Computed values

1. zinc blende Zn0.67Mg0.33O with La on 12.5% of the cation sites and compensating vacancies on 6.25% of the cation sites, stress-free, one quasi-random Zn23Mg16La6O48 cell: r2SCAN+rVV10 Bader charge of Zn (average) 1.25 e, Bader charge of Mg (average) 1.73 e, Bader charge of La (average) 2.09 e, Bader charge of O (average) -1.44 e
2. Zn₃MgSe₄ (P-43m), B-for-Se substitution, an ordered alloy: HSE (remark: the host's gap may be too narrow) (3+/2+) CTL above the VBM 0.95 eV, (3+/2+) CTL below the CBM 1.69 eV, (2+/0) CTL above the VBM 1.02 eV, (2+/0) CTL below the CBM 1.61 eV, (0/1-) CTL above the VBM 1.31 eV, (0/1-) CTL below the CBM 1.33 eV
3. ruthenium monosilicide (Pm-3m), vanadium diffusing by the vacancy mechanism, on Ru's site, paired with a vacancy of Ru: PBEsol on r2SCAN geometries (remark: the same calculation in r2SCAN missed its lab check; an upper bound) activation energy for diffusion with a frozen-in vacancy concentration 3.47 eV
4. zinc-blende InP (F-43m), O on P's site next to a vacancy of In, charge -1, spin 1/2, about Cs symmetry, nucleus: P with 3 In at 2.51 to 2.53 Å, 3.98 Å from the atom with the most spin, mean of 2 alike: PBEsol on HSE06 geometries atomic spin population (Voronoi partitioning) 0.042 electrons
5. HfF4(100) with one added HfF4 unit, reaction Hf* + 4 F* + 3 SiH4(g) → HfH3F(g) + 3 SiH3F(g) at the added Hf atom (originally bonded to 6 F), 1.52 nm² cell: ωB97M-V//r2SCAN+rVV10 (remark: r2SCAN+rVV10 missed its lab check on which materials etch) overall energy of reaction per atom etched 5.39 eV
6. gas-phase reaction NiCl₂ + CH₃C(O)OH → Ni(CH₃C(O)O)Cl + HCl: r2SCAN-D4//ωB97X-D3(BJ) (remark: the same calculation in ωB97M-V missed its lab check on activation energies; the saddle lies below the separated products) 298 K activation enthalpy for the triplet channel measured from the separated-reactant asymptote -47.6 kJ mol⁻¹
7. gallium zinc oxide (amorphous, 5 Ga per 1 Zn), O atom (neighbours Ga at 1.81 Å (which has 4 O), Ga at 1.92 Å (5 O), Zn at 2.02 Å (4 O)), defect-free, quenched sample 5, 1 eV broadening, energy scale calibrated to ZnO's measured peak: r2SCAN with a full core hole (remark: not checked against measurements; a learned potential made the glass) oxygen K-edge photoabsorption cross section at peak 1 of 3 0.96 Mb, O K-edge XAS intensity at the top of peak 2 of 3 (as a cross section) 0.92 Mb, photoabsorption cross-section σ at the 3rd of 3 O K-edge peaks 0.42 Mb
8. nitrogen segregated at the Cu(111)∥Al-terminated wz-AlN(0001) coincidence interface, one solute atom per 0.72 nm², matched at 13:9 surface cells, rotated by 13.9°, AlN strained by -2.2% and -2.2%: GGA-PBEsol (remark: the same calculation in r2SCAN missed its lab check; an idealized interface, with no sites tried inside the AlN; the conductor would break within itself first; includes a transfer of charge that parted faces wouldn't have) Δ(2γ_int) per solute atom in the Rice-Wang model, solute on the AlN fracture surface (negative = embrittling) -2.23 eV
9. La,P-codoped polar orthorhombic Hf₀.₅Zr₀.₅O₂ (Pca2₁) with 3.12% La and 3.12% P on the cation sites, stress-free, one quasi-random Hf15Zr15LaPO64 cell, single domain, axis 1 the long one and 3 along the polarization as counted from fluorite: GGA-PBEsol (remark: not checked against measurements) C11 326 GPa, C22 345 GPa, C33 344 GPa, C23 131 GPa, C13 113 GPa, C12 131 GPa
10. the aqueous cleavage of the Si-O bond of SiF3-OSi(OH)3 (a cluster model of SiO2) by water, 6 further explicit waters, in pure water, associative path: PBE0-D3(BJ)/SMD//B3LYP-D4 (remark: this method missed its lab check; in ωB97M-V/SMD it lies below a neighboring minimum, so is no barrier from that side) relative free energy of the second transition structure (H transfer) at 25 °C, with the sum of the isolated reactants set to zero -13.3 kJ mol⁻¹
11. V_P near the interface of pseudomorphic In₀.₅Ga₀.₅P on GaAs(001), 0.7 Å into the In0.5Ga0.5P from interface 1, at a site bonded to 3 Ga + 1 In: r²SCAN (remark: one site in one model; one charge is only metastable; not converged with the cell's size; the same calculation in HSE06 missed its lab check) thermodynamic charge-state transition energy (-1/-2) from the valence band top of GaAs 0.98 eV
12. step HCOOH* → HCO* + OH* on the (211) surface of rhodium precovered with 1.7 (EtCp) per nm², 1.78 nm² cell: r2SCAN+rVV10//rev-vdW-DF2 (remark: the same calculation in rev-vdW-DF2 missed its lab check on clean surfaces' barriers; the slab's lower magnetic state isn't used) activation barrier relative to the adsorbed reactant 0.55 eV, E_a of the reverse step, with the products adsorbed apart as the reference 1.22 eV
13. single interstitial Ge atom in a-La₂O₃, charge +3, Fermi level at mid-gap, mean over cells' lowest sites: PBEsol on r2SCAN geometries (remark: not checked against measurements; a learned potential made the glass; an electronic state is unsure; the glass settled further in some cells; this method may prefer other sites) solution energy referenced to bulk Ge 0.40 eV, solution energy referenced to the isolated Ge atom -3.75 eV
14. amorphous indium gallium zinc oxide with an atomic ratio of In:Ga:Zn = 3:2:1, O atom (neighbours Ga at 1.81 Å (which has 4 O), Zn at 1.98 Å (5 O), In at 2.09 Å (5 O); 2.96 Å from the defect) at an O vacancy (charge +2; the missing O was bonded to 3 In and 1 Ga; nearest metals Ga at 2.1 Å, In at 2.3 Å, In at 2.4 Å, In at 2.8 Å and Zn at 2.9 Å): r2SCAN with a full core hole (remark: such values missed their lab check; a learned potential made the glass; includes a lasting rearrangement of the glass) O K-edge XANES onset shift (same atom, with defect minus without) -0.29 eV, centre-of-gravity shift of the O K-edge absorption spectrum with respect to the same atom in the defect-free cell 0.42 eV
15. dimolybdenum carbide (Pbcn), Sᵢ diffusion, at rest S takes a site of C and pushes that atom out, at the highest saddle for diffusion within the (010) plane, S next to 6 Mo and 2 C, host C displaced off the lattice sites: r²SCAN smallest ħω of the three localized S modes in a rigid host lattice 38 meV, second-lowest of the three local vibrational mode energies of S (host atoms fixed) 49 meV, highest of the three localised-mode energies of sulfur (frozen host) 56 meV
16. copper (Fm-3m), (111) cleavage through a layer of substitutional Bi on Cu sites, 2.01 Bi per nm² or 1 per 9 primitive cells of the plane, neutral cell, cut between atomic planes 2.06 Å apart, with Bi on the relaxed surface after cleaving: r²SCAN work function Φ (of the face with Bi) 4.46 eV
17. the aqueous cleavage of the Si-O bond of Si(OH)3-OGa(OH)2(H2O) (a cluster model of a silicate of Ga) by F⁻, 3 further explicit waters, etchant at 1 mol/L, associative path: LC-ωPBE-D3(BJ)/SMD//B3LYP-D4 (remark: this method missed its lab check; a lower path may exist; the metal has fewer neighbors than in many solids, so may react far more easily than its film; the metal may hold too few waters; forms with a further bridge, which can be much lower, were left out) ΔG‡ at 25 °C (maximum rise in G from the reactants or any prior minimum) 65.3 kJ mol⁻¹, log10 of the Eyring rate constant per bond (s⁻¹) at 25 °C and 1 M etchant 1.3
18. gas-phase abstraction Cu(iPr-amd) + Cl → Cu(CH₃CH(CH₃)NC(CH₂)NCH(CH₃)CH₃) + HCl, iPr-amd: N,N'-diisopropylacetamidinate: transition-state theory with Eckart tunneling on ωB97M-V//ωB97X-D3(BJ) (remark: not checked against measurements; a lower saddle may exist; the pair may be trapped as a complex) base-10 logarithm of the high-pressure-limit probability of reaction per collision at 100 °C -0.9, base-10 logarithm of the high-pressure-limit probability of reaction per collision at 200 °C -1.2, base-10 logarithm of the high-pressure-limit probability of reaction per collision at 300 °C -1.4, base-10 logarithm of the high-pressure-limit probability of reaction per collision at 400 °C -1.6
19. indium zinc oxide (amorphous, 5 In per 1 Zn), In atom (bonded to 6 O; 3.90 Å from the defect) at interstitial H (charge -1; as H on metal; nearest metals In at 1.7 Å, In at 2.5 Å, In at 3.1 Å, In at 3.3 Å and In at 3.4 Å): r²SCAN (remark: such values missed their lab check, which had only other elements; a learned potential made the glass; usually not the lowest form at this charge; includes a lasting rearrangement of the glass) indium-115 quadrupolar coupling C_Q -297 MHz, EFG tensor asymmetry 0.61
20. α-cristobalite SiO₂(101) at a surface fluorine density of 4.9 nm⁻², ligand transfer F* + TiBr4 → Br* + TiFBr3, which hands Br to a top Si atom (originally bonded to 3 O and 1 F), 1.63 nm² cell: RPBE//r2SCAN+rVV10 (remark: not checked against measurements) pre-reaction adsorption energy, negative for a bound state 0.24 eV, ΔE (separated reactants → separated products) 0.39 eV, energy of the adsorbed product state with respect to the separated reactants 0.64 eV, energy of the desorbed gaseous product relative to its adsorbed state -0.25 eV
21. rock-salt MgO:Ga,Li with 1 Ga_Mg and 1 Li_Mg in 16 formula units, lowest arrangement found, stress-free, space group I4/mmm, pseudocubic axes a ≤ b ≤ c: LDA (remark: the same calculation in r2SCAN+rVV10 missed its lab check) a-axis soft-mode frequency 374 cm^-1, wavenumber of the soft transverse optical phonon polarised along b 374 cm^-1, soft-mode frequency along the c axis 372 cm^-1, fraction of the a-axis ionic permittivity due to the soft mode 0.15, soft-mode share of the b-axis lattice permittivity 0.15, fraction of the c-axis ionic permittivity due to the soft mode 0.18
22. monoclinic HfO2 (P21/c), C on O's site next to Ca on Hf's site, charge +2, on the O site with 3 Hf at 2.04 to 2.14 Å: r²SCAN (remark: such values missed their lab check) initial-state O 1s core-level binding energy shift relative to the pristine crystal for an atom 4.7 Å from the defect center 0.67 eV
23. C (Fd-3m), Bi on C's site at the intrinsic stacking fault on (111), charge 0, with its carrier, as in a heavily doped crystal: HSE06 on r2SCAN geometries (remark: not checked against measurements) E_seg at the site nearest the fault plane, negative for binding -1.139 eV
24. amorphous InGaZnO4 (cooled at 3 K/ps), O atom (neighbours Zn at 2.06 Å (which has 4 O), In at 2.11 Å (6 O), In at 2.23 Å (6 O), In at 2.29 Å (6 O)), defect-free, quenched sample 8, 1 eV broadening, energy scale calibrated to ZnO's measured peak: r2SCAN with a full core hole (remark: such values missed their lab check; a learned potential made the glass) rising-edge energy at 0.25 Mb in the O K-edge absorption spectrum 531.37 eV, O K-edge XAS centroid (528–548 eV) 538.13 eV, energy of the 1st of 4 peaks in the oxygen K-edge X-ray absorption spectrum 532.7 eV, energy of the 2nd of 4 peaks in the O K-edge XANES 537.0 eV, O K-edge photoabsorption peak location (no. 3 of 4) 538.9 eV, O K-edge NEXAFS peak position (4th of 4) 545.4 eV
25. wurtzite BeO (P63mc), interstitial H next to interstitial H, charge 0, C3v symmetry, local vibrational mode: the highest of 3, mainly a stretch of H-H: r²SCAN ν_anh(0→1) of the uncoupled mode 4629 cm^-1, first-overtone band position including anharmonicity 9048 cm^-1, anharmonic fundamental ν_01 of the doubly deuterated isotopologue (both H → D) 3320 cm^-1, ν(H)/ν(D) (anharmonic) 1.394, relative anharmonic correction to the harmonic frequency -4.5 %
26. tantalum nitride (P-6m2), iodine trapped by the nitrogen vacancy, I next to 6 Ta and 8 N: PBEsol on rescaled r2SCAN geometries (remark: not checked against measurements; the small cell strains the interstitial, raising its energy; the small cell strains the trapped impurity, raising its energy) E_b of interstitial I to the vacancy (no ZPE, E_b > 0 for attraction) 8.33 eV, E_b(I–vacancy) for interstitial I (positive = bound, incl. r²SCAN ZPE) 8.33 eV
27. Mo5Si3 (I4/mcm), W5Si3-type structure, in shear on (110) along [001], other stresses relaxed: GGA-PBEsol τ_true(γ = 21%) 16.7 GPa, τ_true(γ = 24.5%) 17.0 GPa, τ_true(γ = 28%) 16.7 GPa
28. transition state of the gas-phase ligand exchange NiCl2 + Si(CH3)3(N(CH3)2) → Ni(N(CH3)2)Cl + SiCl(CH3)3, triplet path: ωB97X-D3(BJ) d(Ni–Cl) of the breaking bond 2.31 Å, MBO(Ni–Cl) for the breaking bond 0.50, d(Si–N) of the breaking bond 2.35 Å, MBO(Si–N) for the breaking bond 0.34, Ni···N separation in the nascent bond 1.88 Å, Mayer bond order of the developing nickel–nitrogen bond 0.73
29. silicon-I, defect pair of the Ni interstitial and substitutional Zn, in its lowest form at each charge: r²SCAN (remark: the spin is unsure) lowest eigenvalue of the elastic dipole tensor in charge state 0 (positive for lattice expansion) -0.9 eV, intermediate eigenvalue of the elastic dipole tensor in charge state 0 (positive for lattice expansion) -0.9 eV, highest principal component of the elastic dipole tensor, P_max (charge state 0, positive for expansion of the host) 8.4 eV
30. AlTa₂C (P6₃/mmc), nitrogen trapped by the aluminum vacancy, N next to 3 Al and 2 Ta: r²SCAN q_Bader(N) -2.27 e, Bader atomic volume of nitrogen 13.4 Å^3
31. reactant complex of the gas-phase protolysis Ni(tmeda)ClF + HF → Ni(tmeda)F2 + HCl, triplet; tmeda: tetramethylethylenediamine: ωB97X-D3(BJ) distance between the Ni and Cl atoms whose bond is broken in the reaction 2.20 Å, Mayer bond index of the Ni-Cl bond that the reaction cleaves 0.88, distance between the H and F atoms whose bond is broken in the reaction 0.99 Å, Mayer bond index of the H-F bond that the reaction cleaves 0.80, d(Ni–F) for the bond formed by the reaction 3.72 Å, Mayer bond order (MBO) of the Ni–F bond created during the reaction 0.00
32. corundum-type gallium oxide, Zn interstitial, charge +2, no free-carrier scattering, 1e20 defects/cm³: r2SCAN + T-matrix and Boltzmann transport (remark: this method missed its lab check on dopants that give free carriers; the defect's scattering is probably a little low) average inverse phonon lifetime due to defects at 1.5 THz 4.6 ns⁻¹, average inverse phonon lifetime due to defects at 2 THz 16 ns⁻¹, average inverse phonon lifetime due to defects at 3 THz 180 ns⁻¹, average inverse phonon lifetime due to defects at 4 THz 140 ns⁻¹, average inverse phonon lifetime due to defects at 6 THz 120 ns⁻¹, average inverse phonon lifetime due to defects at 8 THz 180 ns⁻¹